crystal, space group, functional, result
CsTeF6, R-3m, DFT (r2SCAN), mean Bader charge (Cs) 0.96 e; mean Bader charge (Te) 3.22 e; mean Bader charge (F) -0.70 e
B1 Mn1 Na1 O3, C2/c, r2SCAN+U, mean Bader charge (Na) 0.89 e; mean Bader charge (Mn) 1.56 e; mean Bader charge (B) 2.40 e; mean Bader charge (O) -1.61 e
EuAg4In8, I4/mmm, DFT (r2SCAN), mean Bader charge (Eu) 1.26 e; mean Bader charge (Ag) -0.35 e; mean Bader charge (In) 0.02 e
Ca3 F1 Sb2, Pnma, r2SCAN+rVV10, mean Bader charge (Ca) 1.46 e; mean Bader charge (Sb) -1.73 e; mean Bader charge (F) -0.90 e